First-principles data

* Ti$_4$Ta$_3$CrN$_6$ in No. 12: PET-OMat-S (machine-learned potential) bulk modulus K 235 GPa
* Co2AlSi2 in P-3m1, Ga substituting for Co, 1 in 12: AM05 (remark: doubtful: it includes the strain energy of another functional's geometry) substitution energy 2.51 eV
* ScCo$_4$Al$_8$ in No. 139, neutral Co-on-Al antisite (next to 6 Al and 4 Co), supercell size: 26 atoms: PBEsol (remark: doubtful: it relaxed to a cell whose proportions differ from the given one's by over 8%) electronic density of states near the Fermi level (within about 0.4 eV) 0.797 states/eV per atom
* CsRb$_2$MgBr$_5$ in No. 71, (100) surface, 10.5 Å thick film: HISS electron affinity 1.48 eV
* CoAgCu2 in R3m, (11-20) surface, 3.9 Å film: EAM (force field) surface energy per unit area 1.56 J/m²
* LaPt$_3$Cu$_2$ in No. 191, neutral Pt self-interstitial, supercell size: 36 atoms: HISS electronic density of states near the Fermi level (within about 0.4 eV) 0.318 states/eV per atom
* LaRhNiAl$_2$ in No. 129, (100) surface, 8.5 Å thick film: r2SCAN work function 3.76 eV
* wurtz-stannite copper zinc silicon sulfide, Fe-on-Zn substitution, site fraction 1/4: PBEsol total magnetization of the cell 4 Bohr magnetons, highest spin moment of any atom 2.976 Bohr magnetons